Calculated properties

| compound | system | method | remark | result |
|---|---|---|---|---|
| 6-atom Ni cluster on the bare TiC(100) surface | lowest heaped or upright form | r²SCAN+rVV10 | - | d$_{min}$(Ni-Ni) in the cluster 2.29 Å; distance to the nearest surface C atom 1.83 Å; sum of the Bader charges of the cluster atoms 0.00 e; μ$_{spin}$(cluster), Hirshfeld 2.9 μB; adhesion energy relative to the free cluster frozen in its supported geometry (positive = bound) 11.29 eV |
| Ni_2 on bare Si(100)-p(2×2) with tilted (buckled) dimers | lowest heaped or upright form | r²SCAN+rVV10 | an atom lies within the surface; the lowest form lies wholly beneath the top layer | d$_{min}$(Ni-Ni) in the cluster 2.48 Å; distance to the nearest surface Si atom 2.25 Å; sum of the Bader charges of the cluster atoms -0.44 e; μ$_{spin}$(cluster), Hirshfeld 0.0 μB; adhesion energy relative to the free cluster frozen in its supported geometry (positive = bound) 6.91 eV |